Crystal & Symmetry & System & Method & Result & lab value \\
\hline
SmTiO2N & Pmn21 & - & r2SCAN & ΔE$_f$ -2.98 eV/atom & - \\
Ba$_4$Sr$_{12}$LaAsS$_{16}$ & P$\bar{1}$ & neutral S vacancy defect & r²SCAN+rVV10 & change in net magnetic moment per vacancy 0.00 Bohr magnetons & - \\
La$_3$Fe$_2$Sb$_6$ & P2$_1$/m & - & r2SCAN & total magnetic moment per atom 0.00 μB per atom & - \\
MgNi$_3$Ga$_2$ & P$\bar{3}$m1 & - & r2SCAN & crystallographic density D$_x$ 7.58 g/cc; energy above the lowest-energy combination of other phases 21 meV atom⁻¹; energy of cohesion 3.89 eV/atom; electronic density of states at the Fermi level N(E$_F$) 0.49 per eV per atom & - \\
Na2CeO3 & C2/m & (10-1) surface & r2SCAN & E$_{surf}$ 0.60 J/m^2 & - \\
(111)-oriented Ti$_3$Ta$_2$Re$_4$Pd surface & P4/mmm & - & r2SCAN & E$_{surf}$ 3.15 J/m^2 & - \\
ScSb$_3$Se$_6$ & P2$_1$/c & - & r²SCAN+rVV10 & mean atomic volume 27.5 Å^3/atom & - \\
KBiSe$_2$ & R$\bar{3}$m & - & r²SCAN+rVV10 & crystallographic density D$_x$ 5.64 g/cc; energy above the lowest-energy combination of other phases -66 meV atom⁻¹; energy of cohesion 3.14 eV/atom & - \\
HgCd$_2$ZnO$_4$ & P3m1 & - & r2SCAN & mean atomic volume 14.3 Å^3/atom & - \\
Cd2BeTe2I2 & C2 & - & r²SCAN+rVV10 & modulus of rigidity (G) 13 GPa; E 34 GPa & - \\
Ni$_2$RuRe$_3$O$_{11}$F & Cm & - & r2SCAN & site magnetic moment (max.) 1.49 Bohr magnetons; magnetization 0.12 T; spin polarization ratio at the Fermi energy (absolute value) 100 %; energy of the lowest non-ferromagnetic order relative to the ferromagnetic state 7 meV per magnetic atom & - \\
FeB & I41/amd & (110) surface & r2SCAN & work function φ 5.06 eV & FeB (Pnma): work function 3.6 eV \\